First-principles data

r2SCAN predicts that B2 C2 Li1 (Pnnm) (spin-orbit: if heavy) has an ω_log of 51.8 meV, a r2SCAN London penetration depth λL in the clean limit, including any SOC correction of 57 nm, a coherence length ξ of the defect-free superconductor from r2SCAN, with any correction for spin-orbit interaction of 20 nm, a superconducting gap variation across the Fermi surface (r2SCAN, SOC-corrected where applicable) of 120 % and a λep⟨(ħω)²⟩ in r²SCAN, including any correction for spin–orbit coupling of 4454 meV².

r2SCAN predicts that MgNbB4 (Immm) (spin-orbit: if heavy) has an ω_log of 42.7 meV and a λep⟨(ħω)²⟩ in r²SCAN, including any correction for spin–orbit coupling of 989 meV².

PBEsol predicts that B1 H2 Pd4 (Cmmm) has an ω_log of 16.4 meV, a London penetration depth λL in the clean limit of 45 nm, a clean-limit coherence length of 3087 nm and a twice the first moment of the Eliashberg function α²F(ω) of 1094 meV².

r2SCAN predicts that As3 N1 Nb4 (P6₃/mmc) (spin-orbit: if heavy) has an ω_log of 17.8 meV, a r2SCAN London penetration depth λL in the clean limit, including any SOC correction of 88 nm, a coherence length ξ of the defect-free superconductor from r2SCAN, with any correction for spin-orbit interaction of 398 nm, a superconducting gap variation across the Fermi surface (r2SCAN, SOC-corrected where applicable) of 104 % and a λep⟨(ħω)²⟩ in r²SCAN, including any correction for spin–orbit coupling of 293 meV².

PBEsol gives N4 O1 Ti5 (R-3m) an ω_log of 26.2 meV, a London penetration depth λL in the clean limit of 45 nm, a clean-limit coherence length of 16 nm, a superconducting gap variation over the Fermi surface of 43 % and a twice the first moment of the Eliashberg function α²F(ω) of 1342 meV².

r2SCAN gives palladium ditelluride (PdTe₂) (Pa-3) an ω_log of 10.5 meV, an intrinsic London penetration depth calculated with r²SCAN of 81 nm, a clean-limit coherence length (r2SCAN) of 63 nm, a superconducting gap variation over the Fermi surface (r2SCAN) of 58 % and a λep⟨(ħω)²⟩ with the r²SCAN functional of 116 meV².

r2SCAN gives Al1 B12 Mg3 Ti2 (P6mm) (spin-orbit: if heavy) an ω_log of 62.4 meV, a coherence length ξ of the defect-free superconductor from r2SCAN, with any correction for spin-orbit interaction of 2349 nm, a superconducting gap variation across the Fermi surface (r2SCAN, SOC-corrected where applicable) of 629 % and a λep⟨(ħω)²⟩ in r²SCAN, including any correction for spin–orbit coupling of 1780 meV².

PBEsol predicts that N3 Y1 Zr2 (P4/nmm) has an ω_log of 29.7 meV, a London penetration depth λL in the clean limit of 42 nm, a clean-limit coherence length of 94 nm, a superconducting gap variation over the Fermi surface of 87 % and a twice the first moment of the Eliashberg function α²F(ω) of 979 meV².

PBEsol predicts that Ca2 In1 Rh3 (R-3m) has an ω_log of 11.2 meV, a London penetration depth λL in the clean limit of 64 nm, a clean-limit coherence length of 558 nm and a twice the first moment of the Eliashberg function α²F(ω) of 73 meV².

PBEsol predicts that Nb2 S6 Ti1 (P-3m1) has an ω_log of 19.8 meV, a London penetration depth λL in the clean limit of 96 nm, a clean-limit coherence length of 14 nm, a superconducting gap variation over the Fermi surface of 91 % and a twice the first moment of the Eliashberg function α²F(ω) of 616 meV².

PBEsol predicts that B1 N1 V3 (Cmcm) has an ω_log of 36.3 meV, a London penetration depth λL in the clean limit of 64 nm, a clean-limit coherence length of 783 nm and a twice the first moment of the Eliashberg function α²F(ω) of 722 meV².

r2SCAN predicts that C3 N2 Nb1 Ti4 (R3m) (spin-orbit: if heavy) has an ω_log of 35.8 meV, a r2SCAN London penetration depth λL in the clean limit, including any SOC correction of 46 nm, a coherence length ξ of the defect-free superconductor from r2SCAN, with any correction for spin-orbit interaction of 70 nm, a superconducting gap variation across the Fermi surface (r2SCAN, SOC-corrected where applicable) of 38 % and a λep⟨(ħω)²⟩ in r²SCAN, including any correction for spin–orbit coupling of 1283 meV².

r2SCAN gives Na1 S4 Sc3 (R-3m) an ω_log of 18.4 meV, an intrinsic London penetration depth calculated with r²SCAN of 77 nm, a clean-limit coherence length (r2SCAN) of 114 nm, a superconducting gap variation over the Fermi surface (r2SCAN) of 73 % and a λep⟨(ħω)²⟩ with the r²SCAN functional of 280 meV².

PBEsol gives Bi2 Pb3 Pd1 (P4/nmm) an ω_log of 5.5 meV, a London penetration depth λL in the clean limit of 43 nm, a clean-limit coherence length of 158 nm, a superconducting gap variation over the Fermi surface of 29 % and a twice the first moment of the Eliashberg function α²F(ω) of 43 meV².

r2SCAN predicts that cubic perovskite BaNbO₃ (spin-orbit: if heavy) has an ω_log of 38.2 meV and a λep⟨(ħω)²⟩ in r²SCAN, including any correction for spin–orbit coupling of 474 meV².

r2SCAN gives Al3B8 (Fmmm) (spin-orbit: if heavy) an ω_log of 58.0 meV, a r2SCAN London penetration depth λL in the clean limit, including any SOC correction of 31 nm, a coherence length ξ of the defect-free superconductor from r2SCAN, with any correction for spin-orbit interaction of 321 nm, a superconducting gap variation across the Fermi surface (r2SCAN, SOC-corrected where applicable) of 75 % and a λep⟨(ħω)²⟩ in r²SCAN, including any correction for spin–orbit coupling of 2480 meV².

r2SCAN gives V4CP3 (P63/mmc) (spin-orbit: if heavy) an ω_log of 34.6 meV and a λep⟨(ħω)²⟩ in r²SCAN, including any correction for spin–orbit coupling of 425 meV².

r2SCAN gives D8m pentamolybdenum trisilicide (spin-orbit: if heavy) an ω_log of 22.0 meV, a r2SCAN London penetration depth λL in the clean limit, including any SOC correction of 70 nm, a coherence length ξ of the defect-free superconductor from r2SCAN, with any correction for spin-orbit interaction of 259 nm, a superconducting gap variation across the Fermi surface (r2SCAN, SOC-corrected where applicable) of 40 % and a λep⟨(ħω)²⟩ in r²SCAN, including any correction for spin–orbit coupling of 299 meV².

PBEsol predicts that B5 C1 Mg3 (P-6m2) has an ω_log of 64.8 meV, a London penetration depth λL in the clean limit of 39 nm, a clean-limit coherence length of 293 nm, a superconducting gap variation over the Fermi surface of 245 % and a twice the first moment of the Eliashberg function α²F(ω) of 2484 meV².

PBEsol predicts that Hf5 Si3 (I4/mcm) has an ω_log of 13.4 meV, a London penetration depth λL in the clean limit of 101 nm, a clean-limit coherence length of 93 nm, a superconducting gap variation over the Fermi surface of 46 % and a twice the first moment of the Eliashberg function α²F(ω) of 202 meV².